[DFT-r2SCAN] O vacancy with added F near the amorphous SiO2/amorphous InGaZnO4 interface, depth in a-SiO2 = 0.1 Å, relative to interface 2 (remark: one site in one model; a nearby site is lower; a lower state of another sort isn't counted; not checked against measurements): binding energy of F relative to interstitial F at 3.8 Å into the amorphous SiO2, positive for bound, EF at the a-InGaZnO4 VBM = 4.10 eV, F binding energy relative to interstitial F 3.8 Å into a-SiO2, positive if bound, EF at midgap of a-InGaZnO4 = 4.10 eV